r2SCAN run on a-In–Ga–Zn–O with cation ratio In:Ga:Zn = 3:2:1, 19 non-hydroxyl O atoms (those within 4 Å of the defect) at an O vacancy holding two H (charge +2; as one H on metal and a hydroxyl; the missing O was bonded to 2 In and 1 Ga; nearest metals In at 2.0 Å, In at 2.1 Å, Ga at 2.8 Å, Ga at 3.0 Å and Ga at 3.4 Å) (remark: not checked against measurements; a learned potential made the glass; without the cell's charged background, about 0.2 eV higher per unit of positive charge) finished: average initial-state O 1s BE shift vs. the same atoms in the defect-free cell = 0.04 eV